Simulation summary

hexagonal ordered Ta0.5Nb0.5Co2 (P-6m2) (magnetic ordering: ferromagnetic) was studied in PBE, where its a-axis length equals 4.767 Å, its c-axis lattice parameter equals 7.729 Å, its theoretical density equals 11.13 g/cm³ and its ⟨dNN⟩ equals 2.501 Å.